trigonal SnInPt4Ba2 in #164, neutral Sn_Pt (next to 3 Pt and 3 Sn), pure-element reservoirs, 32-atom supercell / PBEsol (remark: doubtful) / E_f: 0.46 eV
monoclinic InBa2Te4 in #11, neutral Te_In, pure-element reservoirs, 28-atom supercell / HSE06 (remark: doubtful: it includes the strain energy of another functional's geometry) / E_f: 2.24 eV